Within MACE-MPA-0 (machine-learned potential), the Ni-Ga-Al-Tl compound Ni6Ga4AlTl [I4/mmm, #139] is found to have an incompressibility of 141 GPa.